1. BiCsO3 (R-3, No. 148): r2SCAN meta-GGA average volume per atom 20.2 A^3/atom